* vertical tungsten diselenide/gallium selenide heterostructure of monolayers: r2SCAN+rVV10 with HSE06 band edges (remark: this method failed a lab check: barrier for holes) VBO (GaSe relative to WSe₂) -1.095 eV
* gallium phosphide (110) grown on copper gallium diselenide (110): HSE (remark: this method missed its lab check) CBO (GaP relative to CuGaSe₂) 0.61 eV
* CuAu (101) deposited on sodium chloride (001): r2SCAN+rVV10 with HSE06 band edges n-type Schottky barrier height 3.27 eV
* Ti₅Si₄ (001) covered by titanium hydride (112): r2SCAN+rVV10 interfacial work of separation 2.85 J/m2, closest atomic contact across the interface 1.88 angstrom, work function of TiH₂ minus that of Ti₅Si₄ -0.17 eV
* scandium monosilicide–diamond (111) interface: r²SCAN interface energy per unit area 3.22 J/m2
* amorphous Sn0.7Zr0.3O2 on Si: r²SCAN (remark: a learned potential made the glass; this method failed its lab check) gate dielectric density 5.851 g/cm³, optical dielectric constant of the insulator 4.097
* crystalline Hf3MoN4 on amorphous ZrO2: r²SCAN (remark: a learned potential made the glass; this method failed its lab check) Φ_m,eff 3.509 eV
* TbZn (100) covered by tantalum carbide (100): r2SCAN+rVV10 interfacial work of separation 2.74 J/m2, closest atomic contact across the interface 2.50 angstrom, work function of TaC minus that of TbZn 0.47 eV
* amorphous SiSnO4 on GaN: r2SCAN with hybrid band edges (remark: a learned potential made the glass; this method failed a lab check: barrier for electrons) conduction-edge offset (SiSnO₄ relative to GaN) 0.363 eV
* interface of KSb₀.₂₅Nb₀.₇₅O₃ with strontium hafnate, (001) orientation, at the in-plane lattice constant of PrScO₃: a dielectric-dependent hybrid+SOC VBO (KSb0.25Nb0.75O3 relative to SrHfO3) 0.272 eV, calculated bandgap of KSb0.25Nb0.75O3 3.094 eV, calculated bandgap of SrHfO₃ 6.371 eV
* vertical hafnium nitride chloride/gallium germanium telluride heterostructure of monolayers: r2SCAN+rVV10 binding energy E_b 12.40 meV Å⁻², interlayer distance 3.606 angstrom, interfacial dipole -0.093 eV
* VNi₂Ga–gallium arsenide (001) interface: r2SCAN with HSE06 band edges (remark: this method failed its lab check) n-type Schottky barrier height 0.53 eV, p-type Schottky barrier height 0.69 eV
* cadmium cyanamide (011̄2) grown on GST (0001): r2SCAN+rVV10 with HSE06 band edges VBO (CdCN₂ relative to Ge₂Sb₂Te₅) -0.72 eV, CBO (CdCN₂ relative to Ge₂Sb₂Te₅) 2.55 eV
* R-3c Ni3C(10-14) on P21/m MoTe2(001): r2SCAN+rVV10 interfacial work of separation 1.71 J/m2, closest atomic contact across the interface 2.38 angstrom, work function of Ni₃C minus that of MoTe₂ -0.46 eV
* Fm-3m Ir(111) on R-3m Sb(0001): r2SCAN+rVV10 interfacial work of separation 2.25 J/m2, closest atomic contact across the interface 2.54 angstrom, work function of Ir minus that of Sb 1.27 eV
* a-SiO₂/largely crystalline HfO₂ with a dipole layer of mixed oxide, 50% Dy plus 50% Zr, dosed at 10.9×10¹⁴ cations cm⁻²: r2SCAN with HSE06's opening (remark: a learned potential made the glass; this method failed its lab check; 4f levels left out) calculated bandgap (slab calculation) 5.016 eV